DFT results

Compound	Space group	Method	Result
B4Ga3O12Sn	#155	r²SCAN shifted to the HSE06 gap	refractive index at 589 nm (across c) 1.64; refractive index at 589 nm (along c) 1.74
La3Re2O10	C2/m	r2SCAN	elastic constant (C46) -5.9 GPa
GeNi3Rh4	#139	r2SCAN	formation energy -0.13 eV/atom
CrFe2	P-3m1	r2SCAN	unscreened plasma energy of free electrons 5.26 eV; least unscreened plasma energy over polarisations 4.77 eV; lowest plasmon 12.63 eV; sunlight absorbed by an opaque piece 38 %; daylight through a 10 nm film 15 %; width of hyperbolic range 0.00 eV
CuPt6Zn5	#71	r2SCAN	interband ε2 (3 eV) 11; interband ε2 (5 eV) 6.2
CrNbTa2	#123	r2SCAN	electrons per atom (filled shells, Ta 5d) 3.9; band centre from the Fermi level (filled shells, Ta 5d) -1.98 eV; electrons per atom (filled shells, Nb 4d) 4.4; band centre from the Fermi level (filled shells, Nb 4d) -1.84 eV; electrons per atom (filled shells, Cr 3d) 5.2; band centre from the Fermi level (filled shells, Cr 3d) -1.49 eV
USe2Br2	C2/m	r²SCAN+rVV10	electron mass within layers 15 m_e; electron density of states mass 8.7 m_e; effective density of conduction states at 300 K 6.5e+20 per cm³; distance to the next conduction band of its spin 0.00 eV; hole density of states mass 25 m_e; effective density of valence states at 300 K 3.1e+21 per cm³
AlIrO6Pd	#163	r2SCAN	nearest neighbours (Al–O) 1.88 Å; nearest neighbours (Ir–O) 1.94 Å; nearest neighbours (Pd–O) 2.05 Å
BiCsMgSe3	#11	r²SCAN shifted to the HSE06 gap with spin–orbit coupling	refractive index at long wavelengths 2.64; electronic permittivity 6.95; refractive index at 589 nm 3.45; birefringence at long wavelengths 0.345; birefringence at 589 nm 1.190; onset of direct absorption at 1 per μm 1.89 eV
Ge2Ni3Y	#12	r2SCAN	mean Bader basin volume (Y) 14.6 Å³; mean Bader basin volume (Ni) 13.5 Å³; mean Bader basin volume (Ge) 16.8 Å³
OSb2Sr4	#11	r²SCAN+rVV10	distance to the next valence band 0.13 eV
CuAuSi	F-43m	r2SCAN	mean Bader charge (Cu) 0.19 e; mean Bader charge (Au) -0.85 e; mean Bader charge (Si) 0.66 e
O2Sb	#52	r2SCAN	mean Bader charge (Sb) 2.59 e; mean Bader charge (O) -1.30 e
Np2PuO6	Immm	r2SCAN	nearest neighbours (Np–O) 2.33 Å; nearest neighbours (Pu–O) 2.34 Å
CaMn2Al9	P6/mmm	r2SCAN	mean spins with what they induce (Mn) 1.89 μB
AgCl8Na2Pb	#2	r²SCAN+rVV10	mean electron effective mass 29.00 m_e